[LDA] GaAlSeS [P3m1], sheet, 1 layer: cleavage energy = 0.15 J/m2
[r2SCAN] Ca2Pt3Cu [R-3m], substitutional Li impurity at the Cu site, 1/4 substitution: lattice constant a = 5.483 Å, lattice constant c = 12.49 Å, mean distance from the doped site to its 6 nearest neighbours = 2.624 Å, change in volume per atom = 0.295 %
[PBEsol] Hf3Pd3Zn2 [P63/mcm], substitutional Cu impurity at the Zn site, 1/8 substitution: substitution energy = 0.52 eV
[PBEsol] ScRuPtSn [I-4m2], substitutional Ge impurity at the Sn site, 1/8 substitution: substitution energy = 0.18 eV
[r2SCAN] L10 VRh, substitutional Mn impurity at the vanadium site, 1/16 substitution: substitution energy = 0.76 eV
[r2SCAN] FrBe2BO3F2 [R32], substitutional N impurity at the O site, 1/12 substitution: lattice constant a = 4.479 Å, lattice constant c = 22.02 Å, mean distance from the doped site to its nearest neighbour = 1.444 Å, change in volume per atom = 0.458 %
[vdW-DF3-opt2] AgBiF4(101) surface [P4/mmm], thickness t = 9.8 Å: ionization energy = 6.69 eV
[PBEsol] CaPd4In2(101) surface [I4/mcm], thickness t = 11.6 Å: density of states within about 0.2 eV of the Fermi level = 0.463 states/eV per atom
[HSE06] CaScCuS3 [Cmcm], Sr substituting for Sc, 1 in 6: calculated widest gap near the Fermi level = 1.900 eV, calculated gap between filled and empty levels = 0.000 eV
[r2SCAN+D4] BaSr2MgSi2O8 [P-3m1], substitutional S impurity at the O site (6-fold site), 1/24 substitution: calculated widest gap near the Fermi level = 5.409 eV, calculated gap between filled and empty levels = 5.409 eV
[RS-DDH] Li5HF4 [R-3m], substitutional Zn impurity at the Li site (site 2 of 3), 1/20 substitution (remark: doubtful): calculated widest gap near the Fermi level = 3.338 eV
[HSE06] BeZn3S4 [P-43m], substitutional Al impurity at the Zn site, 1/12 substitution: calculated widest gap near the Fermi level = 3.927 eV, calculated gap between filled and empty levels = 0.000 eV
[HSE06] CrNiP [Pnma] (remark: not the ground state; doubtful: it includes the strain energy of another functional's geometry): formation energy = -0.57 eV/atom
[r2SCAN] Pd2GeO6, neutral O-site vacancy (next to 1 Ge and 2 Pd) in a sheet, relative to the pure elements, supercell of 27 atoms: formation energy = 2.27 eV
[HSE06+D3(BJ)] Al3B5N5P3 [Cm]: calculated smallest direct gap = 2.892 eV, hole mass (harmonic mean over directions) = 0.468 m_e
[r2SCAN] Ti2NbMo3(010) surface [Amm2], thickness t = 4.4 Å: work function = 4.33 eV